{"compound": "B2SeTeZr4", "space_group": "P-6m2", "method": "TPSS", "calculated electronic band gap [eV]": 0.0}
{"compound": "Mg3ZnS4", "space_group": "R-3m", "method": "LDA", "calculated electronic band gap [eV]": 1.5}
{"compound": "Cu3Ni", "space_group": "Pm-3m", "system": "lattice fixed to that of Cu3Al", "measured": "unstrained Cu0.75Ni0.25 (alloy, Fm-3m): band gap 0 eV (metallic, no gap)", "method": "r2SCAN", "calculated electronic band gap [eV]": 0.0}
{"compound": "AuCuSn8", "space_group": "C222", "method": "HISS", "calculated electronic band gap [eV]": 0.0}
{"compound": "Al3InS6", "space_group": "Cm", "method": "HSE06", "calculated electronic band gap [eV]": 3.5}
{"compound": "BaGe2LaRh2", "space_group": "P4mm", "method": "HSE06", "remark": "doubtful: it relaxed to a cell whose proportions differ from the given one's by over 8%", "calculated electronic band gap [eV]": 0.0}
{"compound": "FeMnPt4Ti2", "space_group": "Cmmm", "method": "HISS", "calculated electronic band gap [eV]": 0.0}
{"compound": "Ba2SrCu3O6", "space_group": "C2/m", "system": "+2.4% biaxial strain in the (100) plane, other dimensions held", "method": "r2SCAN+SOC", "calculated electronic band gap [eV]": 0.0}
{"compound": "N2Sc2Zr", "space_group": "Immm", "method": "r2SCAN+rVV10", "calculated electronic band gap [eV]": 0.0}
{"compound": "BaS2Zn", "space_group": "R-3m", "method": "RS-DDH", "calculated electronic band gap [eV]": 4.6}
{"compound": "LaPtGa3", "space_group": "I4mm", "method": "HSE12s", "calculated electronic band gap [eV]": 0.0}
{"compound": "TaW5", "space_group": "Cmmm", "system": "-2.4% [001] uniaxial strain", "method": "HSE06", "calculated electronic band gap [eV]": 0.0}
{"compound": "O4SbSc", "space_group": "Cmmm", "system": "lattice fixed to that of ScBiO4", "method": "HSE06", "calculated electronic band gap [eV]": 2.6}
{"compound": "GaIn3SSeTe2", "space_group": "Cm", "system": "shear strain of +4.5% between the [001] and [010] directions", "method": "DD-RSH-CAM", "calculated electronic band gap [eV]": 1.5}
{"compound": "CuLa", "space_group": "Cmcm", "method": "BEEF-vdW", "calculated electronic band gap [eV]": 0.0}
{"compound": "AsBa4Bi2SbZn2", "space_group": "Cm", "method": "HSE06", "calculated electronic band gap [eV]": 0.5}